Calculated properties

* Rb2AgNbS4 in Fddd, No. 70, (100) surface plane, 4.4-Å-thick slab: r2SCAN workfunction 3.49 eV
* Nb4InC2O in P-6m2, No. 187: TM DOS near EF (about ±0.4 eV) 0.443 states/eV per atom
* Rh2ZnSn4 in R-3m, No. 166, substitutional Ga on the Zn site, 1 out of 4: r2SCAN substitution energy -0.20 eV
* Hf4Se7Te in P3m1, No. 156, substitutional Sb on the Se site (site 6 of 7), 1 out of 21: r2SCAN+D3(BJ) DOS near EF (about ±0.4 eV) 0.198 states/eV per atom
* Y3Sc2In3N8 in C2/m, neutral In vacancy (site 1 of 2), 32-atom cell, from the pure elements: PET-OMat-S (machine-learned potential) E_form 4.48 eV
* VWRu6 in P-6m2, No. 187, neutral W-on-Ru antisite (site 2 of 2), 24-atom host supercell: r2SCAN+SOC DOS near EF (about ±0.4 eV) 0.952 states/eV per atom
* GeSi5 in C2, neutral Si-on-Ge antisite, 48-atom cell: LDA theoretical largest spacing between adjacent energy levels near the Fermi level 0.408 eV, theoretical HOMO-LUMO gap 0.408 eV
* CaMgS2 in Cmcm, No. 63: rev-vdW-DF2 (remark: doubtful: it includes the strain energy of another functional's geometry) formation enthalpy -1.86 eV atom⁻¹
* LiInSi2O6 in C2/c: mBEEF theoretical lowest direct band-gap energy E_dir 4.822 eV
* Y2FeZnC in P4/mmm, No. 123, neutral Y-on-Zn antisite, 30-atom host supercell: GAM (remark: doubtful) net μ_spin per cell 2.135 μ_B
* HfTi2N4 in Cmcm, No. 63: r2SCAN+SOC DOS near EF (about ±0.4 eV) 0.069 states/eV per atom
* Na2PtSe2 in Cmc21, (100) surface, 7.4 Å film: r2SCAN average nearest-neighbor distance ⟨dNN⟩ 2.623 Å, geometric slab thickness excluding atomic radii 7.554 Å, separation of the closest pair of atoms 2.365 Å
* LaHf2Pd9 in P4/mmm, No. 123, substitutional Pt on the Pd site (site 1 of 4), 1 out of 18: r2SCAN DOS near EF (about ±0.4 eV) 0.125 states/eV per atom
* La2FeSnO6 in R-3, No. 148, (11-20) surface plane, 11.6-Å-thick slab: PBEsol (remark: not the ground state) CBM depth below vacuum 3.98 eV
* CaPtGa in P-6m2: r2SCAN DOS near EF (about ±0.2 eV) 0.545 states/eV per atom, average electron speed at the Fermi level 6.624 10⁵ m/s
* AlNbCN in P3m1, No. 156, neutral Nb self-interstitial, 36-atom cell, μi = μi(pure element): r2SCAN+SOC (remark: doubtful: it includes the strain energy of another functional's geometry) E_form 2.38 eV
* Ta2Co in I4/mcm, No. 140, substitutional Al on the Co site, 1 out of 8: PBEsol (remark: doubtful: the average over energy may be far from the value at the Fermi level itself, and can even change the other way) DOS near EF (about ±0.4 eV) 0.953 states/eV per atom
* SnTi3O7 in P21/m, No. 11, substitutional Ge on the Sn site, 1 out of 4: HSE06 theoretical largest spacing between adjacent energy levels near the Fermi level 2.688 eV, theoretical HOMO-LUMO gap 2.688 eV
* Fe5CoAl6 in Cmmm: r2SCAN+rVV10 total magnetic moment per atom 0.46 μ_B/atom
* SrLaAuSTe2 in Cmcm, (010) surface, 21.6 Å film: HSE06 γ_surf 0.52 J/m2
* TiPdZnAl in F-43m, (110) surface, 6.5 Å film: PBEsol workfunction 4.50 eV
* Cd4SSe2Te in Pma2, No. 28, substitutional Al on the Cd site (next to 1 S, 1 Se and 2 Te), 1 out of 16: r2SCAN length of lattice vector a 8.754 Å, unit cell dimension b 8.704 Å, c-axis length 6.165 Å, average distance from the dopant site to its 4 nearest neighbors 2.503 Å, ΔV/V (per-atom volumes) -0.145 %
* CsK2Au3C6 in C2/m, No. 12: revPBE0 (remark: doubtful: it includes the strain energy of another functional's geometry) ΔE_mix vs. P4/mmm CsAuC2 and P4/mmm KAuC2 10.18 meV per atom
* YZn2Ga in P63/mmc, No. 194, (10-10) surface plane, 11.1-Å-thick slab: r2SCAN-L DOS near EF (about ±0.2 eV) 0.345 states/eV per atom
* La3Cu8Zn in P3m1, No. 156, neutral La vacancy (next to 12 Cu and 4 La), 36-atom host supercell: HSE06 DOS near EF (about ±0.4 eV) 0.426 states/eV per atom
* VMo2CrN4 in P-6m2, (11-20) surface, 6.9 Å film: mBEEF (remark: doubtful: it includes the strain energy of another functional's geometry) γ_surf 2.52 J/m2
* double perovskite La2ZnRhO6, (010) surface plane, 5.7-Å-thick slab: r2SCAN average nearest-neighbor distance ⟨dNN⟩ 2.028 Å, geometric slab thickness excluding atomic radii 4.837 Å, separation of the closest pair of atoms 1.917 Å
* LaTaO4 in I41/a, No. 88, (101) surface plane, 9.7-Å-thick slab: rSCAN CBM depth below vacuum 0.88 eV
* ilmenite-type ZnSnO3 in R-3, No. 148, (10-11) surface plane, 8.7-Å-thick slab: SevenNet-l3i5 (machine-learned potential) γ_surf 1.47 J/m2
* CsReF6 in R-3, (11-20) surface, 12.1 Å film: HSE06 total magnetic moment per atom 0.25 μ_B/atom
* stannite Cu2CdGeSe4, (100) surface plane, 11.5-Å-thick slab: r2SCAN average nearest-neighbor distance ⟨dNN⟩ 2.375 Å, geometric slab thickness excluding atomic radii 11.65 Å, separation of the closest pair of atoms 2.251 Å
* IrGa4Al in I4/mcm, No. 140: AM05 (remark: doubtful: it includes the strain energy of another functional's geometry) formation enthalpy -0.33 eV atom⁻¹